[PBE0-D3(BJ)//ωB97X-D3(BJ)] the gas-phase ligand exchange SiCl(CH3)3 + SiH3N(CH3)2 → SiCl(CH3)2(N(CH3)2) + SiH3CH3 (remark: not checked against measurements): ΔrH(298 K) = -15.1 kJ mol⁻¹
[r²SCAN+rVV10] Mo(110) with half a monolayer of O adsorbed at three-fold hollows in a (2×1) pattern, surface Mo atom (bonded to 2 O and 10 Mo, and to O of the adsorbate; 1.1 Å below the adsorbate-free surface's top heavy atom) beside the adsorbed product of the step MeOH → OMe* + H* (MeOH dissociates at a bond to H), adsorbate coverage of 0.89 per nm² (remark: the product may have lower forms): min. Mo-O bond distance = 2.04 Å, largest bonded Mo–O distance = 2.07 Å, minimum Mo–Mo bond length = 2.68 Å, longest Mo–Mo bond length = 3.16 Å, interatomic distance of the Mo-O bond (substrate to adsorbate) = 2.19 Å
[HSE06-D3(BJ)//r²SCAN+rVV10] otherwise H-passivated Si(111) surface, reaction SiH3Cl(g) → SiH3* + Cl* (dissociative adsorption) at two neighbouring top atoms (bare Si and bare Si), 1.15 nm² surface cell (remark: not checked against measurements): energy of adsorption before reaction, with negative values for bound states = -0.42 eV, reaction energy with the separated reactants as the zero of energy, to the product = -2.77 eV
[PBEsol + Boltzmann transport with a constant relaxation time] Y2B3C2 (Cmmm), r²SCAN meta-GGA geometry, axes labelled b, c, a from longest to shortest (remark: the same calculation in r2SCAN missed its lab check on Hall coefficients for a constant mean free path; a component's sign depends on the scattering that is assumed): ordinary Hall effect (OHE) coefficient in a weak a-axis magnetic field at 295 K (negative for electrons) = 1.02 ×10⁻¹⁰ m³/C, ordinary Hall effect (OHE) coefficient in a weak b-axis magnetic field at 295 K (negative for electrons) = -0.814 ×10⁻¹⁰ m³/C, ordinary weak-field Hall coefficient at 295 K with the field along the c axis (negative for electron-like carriers) = 4.00 ×10⁻¹⁰ m³/C, direction-averaged initial slope dρ_H/dB of the ordinary Hall resistivity at 295 K (negative if electron-like) = 1.40 ×10⁻¹⁰ m³/C